Calculated properties

We ran PBE on the (11-20) surface of HfSiC2 in R3m (4.9 Å film) and found that its EA is 3.63 eV.

We ran PBE on the (11-20) surface of SnCdTe2 in R-3m (8.9 Å film) and found that its EA is 4.24 eV.

When a sheet of orthorhombic SnGePI in Pmn2_1, orthorhombic (2-layer-thick film) is calculated with HSE06@PBE, the EA is 3.99 eV.

When a sheet of 3R-gallium selenide (3-layer-thick film) is calculated with r²SCAN+D3(BJ), the EA is 3.70 eV. In experiments on GaSe (phase not stated), the electron affinity is 3.35 eV.

When a (110) slab of cubic sodium sulfide in Fm-3m, cubic (20.3 Å thick layer) is calculated with PBE+D3(BJ), the EA is 2.24 eV.

When a (11-20) slab of rhombohedral InAlZnO4 in R3m, rhombohedral (8.2 Å thick layer) is calculated with PBE, the EA is 4.40 eV.

We ran PBE on a (11-20) slab of trigonal GaAl2Sb3 in P3m1, trigonal (8.7 Å thick layer) and found that its EA is 3.88 eV.

When a sheet of orthorhombic Ge2SSe in Pmc2_1, orthorhombic (2-layer-thick film) is calculated with optB86b-vdW (remark: doubtful), the EA is 3.55 eV.